r2SCAN+rVV10 run on near-interface dangling-bond defect on a Si atom bonded to three O atoms, in SiO2 on (001) silicon (model 2), 2.6 Å into the amorphous SiO2 from interface 1, total charge 0, reaction: Si-F + H2O → Si-OH + HF (remark: one path at one site in one model; not checked against measurements) finished: ΔEIS relative to a lone neutral passivated DB and H2O gas = -0.47 eV, transition-state energy relative to the isolated neutral passivated site and gas-phase H2O = 1.04 eV, final-state energy EFS measured from the neutral passivated site and gas-phase H2O at infinite separation = 0.23 eV
r2SCAN+rVV10 run on a Si dangling bond (backed by three Si) near the interface of HfSiO4 on Si(001), 0.5 Å into the Si from interface 2, the lower (001) face of Si against HfSiO4, total charge 0, reaction: Si-F + H2O → Si-OH + HF (remark: one path at one site in one model; an end point may not be fully relaxed; not checked against measurements) finished: ΔEIS relative to a lone neutral passivated DB and H2O gas = -0.36 eV, transition-state energy relative to the isolated neutral passivated site and gas-phase H2O = 0.22 eV, final-state energy EFS measured from the neutral passivated site and gas-phase H2O at infinite separation = -0.38 eV
RPBE run on Si dangling bond back-bonded to one Ge, one O and one Si near the interface of HfO2/SiO2 on Si0.5Ge0.5(001) pseudomorphically strained to Si, 0.4 Å into the Si0.5Ge0.5 from interface 4, the lower (001) face of Si0.5Ge0.5 against SiO2, total charge 0, reaction: Si-H + H2O → Si-OH + H2 (remark: one path at one site in one model; not checked against measurements) finished: ΔEIS relative to a lone neutral passivated DB and H2O gas = -0.68 eV, transition-state energy relative to the isolated neutral passivated site and gas-phase H2O = 1.55 eV
RPBE run on dangling bond on a silicon atom with two nitrogen and one oxygen nearest neighbors, in the vicinity of the Si4O5N2/Si(001) interface, 1.9 Å into the amorphous Si4O5N2 from interface 1, total charge 0, reaction: Si-Cl + H2O → Si-OH + HCl (remark: one path at one site in one model; not checked against measurements) finished: ΔEIS relative to a lone neutral passivated DB and H2O gas = 0.19 eV, final-state energy EFS measured from the neutral passivated site and gas-phase H2O at infinite separation = -0.01 eV